First-principles data

m-ZrO<sub>2</sub>(-111) fluorinated to 18.0 F per nm², reaction Zr(dmae)2* + F* + Hdmae(g) → Zr(dmae)3* + HF(g) (dmae = 2-dimethylaminoethoxide) at a top Zr atom (originally bonded to 6 F; already out on the surface, 6.4 Å from its lattice site), after surface restructuring, in a cell of 1.33 nm² | RPBE//r2SCAN+rVV10 (remark: not checked against measurements; crowded by its periodic images; includes a rearrangement of the surface; the surface has many rebuilt forms, and lower ones may exist; the surface is metastable, as it has a lower form) | reaction energy for uptake of the ligand: 1.05 eV
fivefold site of GaF<sub>3</sub>(01-12), reaction Ga(acnac)2* + F* + Hacnac(g) → Ga(acnac)3* + HF(g) (acnac = 4-iminopent-2-en-2-olate) at a top Ga atom (originally bonded to 5 F), 2.01 nm² surface cell | HSE06-D3(BJ)//r2SCAN+rVV10 (remark: not checked against measurements; a state may be metastable) | reaction energy for uptake of the ligand: 0.25 eV
α-AlF<sub>3</sub>(11-20), reaction Al* + F* + SiBr4(g) → AlBr* + SiFBr3(g) at a top Al atom (originally bonded to 5 F), 1.39 nm² surface cell | r2SCAN+rVV10 (remark: not checked against measurements) | reaction energy for uptake of the ligand: -0.28 eV
SnF4(001), reaction Sn(NMe2)3* + F* + HNMe2(g) → Sn(NMe2)4* + HF(g) at a top Sn atom (originally bonded to 6 F), 1.65 nm² cell | r2SCAN+rVV10 (remark: not checked against measurements; a state may be metastable) | reaction energy for uptake of the ligand: 0.82 eV
amorphous ZrF4, reaction ZrI* + F* + HI(g) → ZrI2* + HF(g) at a top Zr atom (originally bonded to 6 F), 1.39 nm² cell | r2SCAN+rVV10 (remark: not checked against measurements; one site of one small amorphous model) | reaction energy for uptake of the ligand: 0.75 eV